According to DFT-r2SCAN, I on Se's site in Zn4SeS3 (space group P-43m) (an ordered alloy) has a Bader charge of the I atom (defect charge +1) of -0.40 e.